DFT results

Formula & Symmetry & Method & Result \\
\hline
Ga6SnTe10 & C2 & r2SCAN+rVV10 & calculated band gap 0.90 eV \\
tetragonal RhPtIn$_{2}$ & P4/mmm & r2SCAN & volume-normalized absorption cross section of a small nanosphere in water (400–700 nm) 17 μm²/μm³; volume-normalized absorption cross section of a small nanosphere in water (700–1350 nm) 8.4 μm²/μm³ \\